{"formula": "FrMoBr6", "sg": "C2/c", "xc": "r2SCAN+U+rVV10 shifted to the HSE06 gap", "theoretical absorption edge offset above Eg [eV]": 0.20, "photon energy hν at the 10 per micron onset of direct absorption [eV]": 1.31, "absorption coefficient at 589 nm from direct transitions [per μm]": 18, "ideal solar cell efficiency for a 0.5 μm thick absorber with direct absorption only [%]": 25.0}
{"formula": "BaSr2F", "sg": "Fd-3m", "xc": "r2SCAN+rVV10", "elastic tensor component C11 [GPa]": 33.6, "elastic tensor component C12 [GPa]": 13.0, "elastic tensor component C44 [GPa]": 12.3}